Calculated properties

At the rev-vdW-DF2 level, rhombohedral InAlO3 in R3c (ε_biax = -0.5% in the (0001) plane) shows a hole mass (harmonic mean over directions) of 2.469 m_e.